First-principles data

| crystal | system | theory | remark | result |
|---|---|---|---|---|
| the aqueous cleavage of the Si-Ge bond of SiH2(GeH3)-GeH3 (a cluster model of SiGe) by water (helped by HF) | 3 further explicit waters, etchant at 1 mol/L, direct path with no adduct | ωB97M-V/SMD//B3LYP-D4 | this method missed its lab check | electronic energy of the reactant complex relative to the separated reactants -26.2 kJ/mol; electronic energy of the first transition state relative to the separated reactants (Si-O forms, Si-Ge breaks and H transfer) 74.0 kJ/mol; electronic energy of the intermediate relative to the separated reactants (with the bond broken and a new group on the center) 67.7 kJ/mol; electronic energy of the second transition state relative to the separated reactants (4 H transfers) 78.1 kJ/mol; electronic energy of the product complex relative to the separated reactants -71.3 kJ/mol |
| Si-H cleavage by OH⁻(aq) in Si(SiH3)2F-H (cluster model for Si) | plus 3 explicit H2O, etchant conc. 1 M, proceeding associatively | ωB97M-V/SMD//B3LYP-D4 | this method missed its lab check | electronic energy of the reactant complex relative to the separated reactants -29.2 kJ/mol; electronic energy of the first transition state relative to the separated reactants (Si-O forms and 2 H transfers) -28.0 kJ/mol; electronic energy of the intermediate relative to the separated reactants (adduct) -93.9 kJ/mol; electronic energy of the second transition state relative to the separated reactants (Si-H breaks and 2 H transfers) -30.6 kJ/mol; electronic energy of the product complex relative to the separated reactants -135.0 kJ/mol |
| Si-H cleavage reaction between the OH⁻ anion and SiGe in aqueous media (cluster model: Si(GeH3)2(SiH3)-H) | plus 3 explicit H2O, etchant conc. 1 M, proceeding associatively | ωB97M-V/SMD//B3LYP-D4 | this method missed its lab check | electronic energy of the reactant complex relative to the separated reactants -22.9 kJ/mol; electronic energy of the first transition state relative to the separated reactants (Si-O forms) -15.6 kJ/mol; electronic energy of the first intermediate relative to the separated reactants (adduct) -37.5 kJ/mol; electronic energy of the second transition state relative to the separated reactants (Si-H breaks) 18.0 kJ/mol; electronic energy of the second intermediate relative to the separated reactants (with the bond broken and a new group on the center) 9.0 kJ/mol; electronic energy of the third transition state relative to the separated reactants (H transfer) 11.2 kJ/mol |
| aqueous oxidation of the Si-Si bond of SiF-Si under the dimer of a nine-atom cage cut from Si(100) and capped with H (a cluster model of silicon) by H2O2 | multistep oxidation in 1 M etchant with 3 extra explicit solvent waters | ωB97M-V/SMD//B3LYP-D4 | this method missed its lab check | electronic energy of the reactant complex relative to the separated reactants -25.9 kJ/mol; electronic energy of the first transition state relative to the separated reactants (Si-O forms and H transfer) 18.8 kJ/mol; electronic energy of the intermediate relative to the separated reactants (adduct) 5.1 kJ/mol; electronic energy of the second transition state relative to the separated reactants (Si-O forms, Si-Si breaks, O-O breaks and 2 H transfers) 29.3 kJ/mol; electronic energy of the product complex relative to the separated reactants -547.5 kJ/mol |
| rupture of the Ga–As bond of Ga(OH)2(H2O)-AsH2 (a molecular model of GaAs) on attack by acetic acid in water | 3 additional explicit water molecules, 1 M etchant, pathway in which the metal first binds the incoming group | ωB97M-V/SMD//B3LYP-D4 | this method missed its lab check; includes the metal's uptake of water; the metal may hold too few waters | electronic energy of the reactant complex relative to the separated reactants -70.4 kJ/mol; electronic energy of the first transition state relative to the separated reactants (3 H transfers) 27.6 kJ/mol; electronic energy of the first intermediate relative to the separated reactants (with the bond whole and no new group other than water on the metal) -31.4 kJ/mol; electronic energy of the second transition state relative to the separated reactants (Ga-O forms and H transfer) -15.0 kJ/mol; electronic energy of the second intermediate relative to the separated reactants (with the bond whole and a new group other than water on the metal) -51.8 kJ/mol; electronic energy of the third transition state relative to the separated reactants (Ga-As breaks) -52.7 kJ/mol |
| wet-etch step in which aqueous H2O2 breaks the Zr-O bond of the ZrO2 cluster model Zr(OH)3-OZr(OH)3 while keeping its own O-O bond | 3 additional explicit water molecules, 1 M etchant, pathway in which the metal first binds the incoming group | ωB97M-V/SMD//B3LYP-D4 | this method missed its lab check; includes the metal's uptake of water; the metal may hold too few waters; forms with a further bridge, which can be much lower, were left out | electronic energy of the reactant complex relative to the separated reactants -123.4 kJ/mol; electronic energy of the first transition state relative to the separated reactants (Zr-O forms) -112.0 kJ/mol; electronic energy of the first intermediate relative to the separated reactants (with the bond whole and a new group other than water on the metal) -132.1 kJ/mol; electronic energy of the second transition state relative to the separated reactants (H transfer) -123.7 kJ/mol; electronic energy of the second intermediate relative to the separated reactants (with the bond whole and a new group other than water on the metal) -151.4 kJ/mol; electronic energy of the third transition state relative to the separated reactants (Zr-O forms and 3 H transfers) -100.1 kJ/mol |
| F⁻-assisted Si–O hydrolysis step in the aqueous etching of SiO2 (modeled by the Si(OH)3-OSi(OH)3 cluster) | plus 3 explicit H2O, etchant conc. 1 M, proceeding associatively | ωB97M-V/SMD//B3LYP-D4 | this method missed its lab check | electronic energy of the reactant complex relative to the separated reactants -84.4 kJ/mol; electronic energy of the first transition state relative to the separated reactants (Si-O forms and H transfer) -26.6 kJ/mol; electronic energy of the intermediate relative to the separated reactants (adduct) -24.0 kJ/mol; electronic energy of the second transition state relative to the separated reactants (Si-O breaks and H transfer) -22.0 kJ/mol; electronic energy of the product complex relative to the separated reactants -79.8 kJ/mol |
| aqueous cleavage of the Sn-O bond of Sn(OH)3-OIn(OH)2(H2O) (a cluster model of an oxide of In, Ga, Zn or Sn, such as IGZO or ITO) by H3PO4 | 3 additional explicit water molecules, 1 M etchant, pathway in which the metal first binds the incoming group | ωB97M-V/SMD//B3LYP-D4 | this method missed its lab check; includes the metal's uptake of water; the metal may hold too few waters; forms with a further bridge, which can be much lower, were left out | electronic energy of the reactant complex relative to the separated reactants -205.0 kJ/mol; electronic energy of the first transition state relative to the separated reactants (Sn-O forms) -177.1 kJ/mol; electronic energy of the first intermediate relative to the separated reactants (with the bond whole and a new group other than water on the metal) -221.6 kJ/mol; electronic energy of the second transition state relative to the separated reactants (Sn-O forms) -198.8 kJ/mol; electronic energy of the second intermediate relative to the separated reactants (with the bond whole and a new group other than water on the metal) -219.6 kJ/mol; electronic energy of the third transition state relative to the separated reactants (Sn-O breaks) -151.8 kJ/mol |
| the aqueous cleavage of the Si-O bond of Si(CH3)(OH)2-OSiH3 (a cluster model of a low-k organosilicate) by OH⁻ | 3 further explicit waters, etchant at 1 mol/L, associative path | ωB97M-V/SMD//B3LYP-D4 | this method missed its lab check | electronic energy of the reactant complex relative to the separated reactants -79.6 kJ/mol; electronic energy of the first transition state relative to the separated reactants (Si-O forms) -27.6 kJ/mol; electronic energy of the intermediate relative to the separated reactants (adduct) -58.3 kJ/mol; electronic energy of the second transition state relative to the separated reactants (Si-O breaks) -45.0 kJ/mol; electronic energy of the product complex relative to the separated reactants -84.5 kJ/mol |
| the aqueous cleavage of the Si-O bond of Si(CH3)(OH)2-OSiH3 (a cluster model of a low-k organosilicate) by H3PO4 with H3O⁺ | 3 further explicit waters, etchant at 1 mol/L, its parts already together, associative path | ωB97M-V/SMD//B3LYP-D4 | this method missed its lab check | electronic energy of the reactant complex relative to the separated reactants -44.9 kJ/mol; electronic energy of the first transition state relative to the separated reactants (Si-O forms and H transfer) 0.9 kJ/mol; electronic energy of the intermediate relative to the separated reactants (adduct) -2.5 kJ/mol; electronic energy of the second transition state relative to the separated reactants (Si-O breaks and H transfer) 11.6 kJ/mol; electronic energy of the product complex relative to the separated reactants -35.6 kJ/mol |
| aqueous Si(OSiH3)(OH)2-OSiH3 + HF reaction (Si–O cleavage, SiO2 cluster model) | plus 6 explicit H2O, etchant conc. 1 M, proceeding associatively | ωB97M-V/SMD//B3LYP-D4 | this method missed its lab check | electronic energy of the reactant complex relative to the separated reactants -57.3 kJ/mol; electronic energy of the first transition state relative to the separated reactants (Si-F forms) -24.6 kJ/mol; electronic energy of the first intermediate relative to the separated reactants (adduct) -49.0 kJ/mol; electronic energy of the second transition state relative to the separated reactants (2 H transfers) -38.9 kJ/mol; electronic energy of the second intermediate relative to the separated reactants (adduct) -44.1 kJ/mol; electronic energy of the third transition state relative to the separated reactants (Si-O breaks) -42.0 kJ/mol |
| the aqueous cleavage of the Si-Si bond of Si(OH)-Si under the dimer of a nine-atom cage cut from Si(100) and capped with H (a cluster model of silicon) by OH⁻ | 3 further explicit waters, etchant at 1 mol/L, associative path | ωB97M-V/SMD//B3LYP-D4 | this method missed its lab check | electronic energy of the reactant complex relative to the separated reactants -81.9 kJ/mol; electronic energy of the first transition state relative to the separated reactants (Si-O forms and H transfer) -36.3 kJ/mol; electronic energy of the first intermediate relative to the separated reactants (adduct) -71.9 kJ/mol; electronic energy of the second transition state relative to the separated reactants (Si-Si breaks) -65.2 kJ/mol; electronic energy of the second intermediate relative to the separated reactants (with the bond broken and a new group on the center) -86.7 kJ/mol; electronic energy of the third transition state relative to the separated reactants (H transfer) -60.5 kJ/mol |